Simulation summary

Crystal	Symmetry	System	Functional	Remark	Surface formation energy [J/m^2]
Ca1 La2 Mg1	P4/mmm, no. 123	(110) surface plane, film thickness 5.7 Å	HSE03+SOC	doubtful: it includes the strain energy of another functional's geometry	0.66
Nb1 Si6 Ti2	C222, no. 21	(001) surface plane, film thickness 13.1 Å	DFT-LDA	doubtful: it includes the strain energy of another functional's geometry	2.29